Compound, Space group, System, Functional, Calculated electronic band gap [eV]
Ca4PNbS8, C2/m, -, PBE0, 0.00
kagome LuMn6Sn6, "P6/mmm, #191", ε_biax = -1% in the (0001) plane, DFT-PBE, 0.00